First-principles data

ordered AlTa0.75Nb0.25O4 in Immm
functional: MACE-MPA-0 (machine-learned potential)
aggregate shear-wave velocity V_S: 4.090 km s⁻¹
Debye temperature from elastic constants: 616.1 K